Calculated properties

Formula  Space group  Method  Remark  Result
RhSrSi3  #107  HSE06  without LO-TO splitting  ω_max(Γ) 342 cm^-1
Si3GeSn2  #119  PBEsol  without LO-TO splitting  ω_max(Γ) 367 cm^-1
ZnCd3Mg2O6  #5  PBEsol  -  lowest zone-centre optic mode frequency (negative when imaginary) 53.76 cm^-1
In2Li2Se3Te  #5  r2SCAN  -  low-frequency dielectric constant 9
Ti4C2SSe  #187  PBEsol  without LO-TO splitting  ω_max(Γ) 619 cm^-1
AlTlBeSe4  #82  BEEF-vdW  -  C13 29.25 GPa; C33 55.45 GPa; C44 30.35 GPa; Voigt-Reuss-Hill Poisson ratio ν_VRH 0.253; speed of sound (longitudinal, polycrystalline) 3.569 km/s; vt (polycrystal) 2.052 km/s
InMg2NaS4  #121  PET-OMAD-S (machine-learned potential)  -  polycrystalline shear modulus in the Voigt-Reuss-Hill approximation 13.18 GPa; isotropic Young's modulus in the Voigt–Reuss–Hill (VRH) scheme 36.14 GPa; C11 61.41 GPa; C12 40.31 GPa; C13 41.85 GPa; C33 50.94 GPa
EuSn2  P-3m1  PBEsol  -  mean density of states in a window of roughly ±0.4 eV centred on EF 1.524 states/eV per atom; DOS spin polarization near EF 88.52 %; largest normal-mode wavenumber at the simulation cell's Brillouin-zone center 158.6 cm^-1; largest local magnetic moment (spin contribution) 6.862 μ_B